Computed values

Compound, Space group, Case, Method, Result
CrAs, P63/mmc, -, r2SCAN+DMFT at 600 K with a fixed double counting, resistivity's change with a tenth of the assumed scattering rate 4 %; paramagnet's power factor at 600 K by DMFT 0.3 μW/(cm K²); paramagnet's electronic thermal conductivity at 600 K by DMFT 6.2 W/(m K)
Tc8Rh, I4/mmm, -, r2SCAN+DMFT at 600 K with a fixed double counting, resistivity's change with a tenth of the assumed scattering rate 84 %
scandium cobalt germanide ScCo6Ge6, "P6/mmm, hexagonal", -, r2SCAN+DMFT at 600 K with a fixed double counting, resistivity's change with a tenth of the assumed scattering rate 85 %
NbMnSi, P-62m, -, r2SCAN+DMFT at 600 K with a fixed double counting, resistivity's change with a tenth of the assumed scattering rate 38 %; paramagnet's electronic thermal conductivity at 600 K by DMFT 9.2 W/(m K)
Fe5Ni, Cmmm, -, r2SCAN+DMFT at 600 K with a fixed double counting, resistivity's change with a tenth of the assumed scattering rate 10 %; paramagnet's power factor at 600 K by DMFT 0.0 μW/(cm K²); paramagnet's electronic thermal conductivity at 600 K by DMFT 19.3 W/(m K)
Ti2Mn4Al3 intermetallic, "P-3m1, trigonal", -, r2SCAN+DMFT at 600 K with a fixed double counting, resistivity's change with a tenth of the assumed scattering rate 8 %; paramagnet's electronic thermal conductivity at 600 K by DMFT 7.1 W/(m K)
copper iridium oxide CuIrO4, "Cmmm, orthorhombic", "double counting: fixed, bands: r2scan, kelvin: 600", r2SCAN+DMFT at 600 K with a fixed double counting, resistivity's change with a tenth of the assumed scattering rate 76 %
defect pyrochlore CsW2O6, -, "double counting: following, bands: r2scan, kelvin: 600", r2SCAN+DMFT at 600 K with no U on the anions, resistivity's change with a tenth of the assumed scattering rate 39 %; paramagnet's electronic thermal conductivity at 600 K by DMFT 2.8 W/(m K)
MnRu3 intermetallic, "P6_3/mmc, hexagonal", "j: 1.2, double counting: fixed, bands: r2scan, kelvin: 600", r2SCAN+DMFT at 600 K with J = 1.2 eV and a fixed double counting, resistivity's change with a tenth of the assumed scattering rate 20 %; paramagnet's power factor at 600 K by DMFT 0.0 μW/(cm K²); paramagnet's electronic thermal conductivity at 600 K by DMFT 28.4 W/(m K)
chromium manganese boride CrMnB2, "Amm2, orthorhombic", -, r2SCAN+DMFT at 600 K with a fixed double counting, resistivity's change with a tenth of the assumed scattering rate 35 %; paramagnet's electronic thermal conductivity at 600 K by DMFT 22.3 W/(m K)
iron manganese silicide Fe2MnSi, "Fm-3m, cubic", -, r2SCAN+DMFT at 600 K with a fixed double counting, resistivity's change with a tenth of the assumed scattering rate 10 %; paramagnet's power factor at 600 K by DMFT 4.5 μW/(cm K²); paramagnet's electronic thermal conductivity at 600 K by DMFT 5.1 W/(m K)
HoFeRu intermetallic, "Imma, orthorhombic", -, r2SCAN+DMFT at 600 K with a fixed double counting, resistivity's change with a tenth of the assumed scattering rate 19 %; paramagnet's electronic thermal conductivity at 600 K by DMFT 15.4 W/(m K)